First-principles data

Within HSE06 hybrid DFT, ordered chalcopyrite zinc tin diphosphide ((001) plane strained biaxially by +2%, remaining dimensions unchanged) is found to have a calculated min. direct gap of 1.448 eV, a median optical excitation energy of 4.869 eV, a strain energy of 8.540 meV atom⁻¹ and an average in-plane stress (tensile positive) of 3.040 GPa. Measurements on unstrained ZnSnP2 (chalcopyrite, I-42d) find a band gap of 1.66 eV (at Γ).

Within HSE06 hybrid DFT, MgCdAgInS₄ (#8) is found to have a calculated min. direct gap of 1.558 eV and a median optical excitation energy of 7.015 eV.

SbN9 (R-3) (at 0.5 GPa) was studied in GW (G0W0 from HSE06), where its calculated min. direct gap equals 5.191 eV and its median optical excitation energy equals 8.242 eV.

Sr₆SnSiNF (#216) was studied in HSE06 hybrid DFT, where its calculated min. direct gap equals 0.377 eV, its directional harmonic mean hole mass ⟨1/m_h*⟩⁻¹ equals 0.085 m0, its G_H equals 34.22 GPa, its polycrystalline Young's modulus (Hill) equals 80.42 GPa, its C11 equals 86.79 GPa and its C12 equals 18.45 GPa.

C₈H₈OSe₂ (#2) (at a pressure of 0.5 GPa) was studied in DD-r2SCANH, where its calculated min. direct gap equals 3.650 eV.

carbon dioxide (#205) (under uniaxial strain of +3% in the [110] direction) was studied in PBEsol+D3(BJ), where its calculated min. direct gap equals 6.763 eV.

Cu4Zn2SnGeSe8 (C2) was studied in r2SCAN meta-GGA, where its calculated min. direct gap equals 0.155 eV.

BaPdO₃ (#194) was studied in HSE06 hybrid DFT, where its calculated min. direct gap equals 3.579 eV.

monoclinic aluminium niobate (#12) (under uniaxial strain of -0.8% in the [010] direction) was studied in PBE0@PBE, where its calculated min. direct gap equals 6.523 eV.

CaTe₂O₅ (#15) was studied in HSE06 hybrid DFT, where its calculated min. direct gap equals 4.493 eV.

Within DFT-LDA, CaAu₂GeS₂Se₂ (#5) ((100) plane strained biaxially by +2.4%, remaining dimensions unchanged) is found to have a calculated min. direct gap of 1.302 eV.

SiBi₄Te₇ (#164) (+0.75% biaxial strain parallel to (0001)) was studied in LC-ωPBE, where its calculated min. direct gap equals 4.731 eV.

MgCdZn₄O₆ (#143) was studied in DD-RSH-CAM, where its calculated min. direct gap equals 3.562 eV.

Within DFT (PBEsol), Rb₂LiAuH₆ (#139) (under uniaxial strain of -1% in the [100] direction) is found to have a calculated min. direct gap of 2.474 eV.

lithium hydrogen difluoride (#166) was studied in HSE06 hybrid DFT, where its calculated min. direct gap equals 10.63 eV.

Within evGW@r2SCAN, ZrMoWO₈ (#8) is found to have a calculated min. direct gap of 5.520 eV.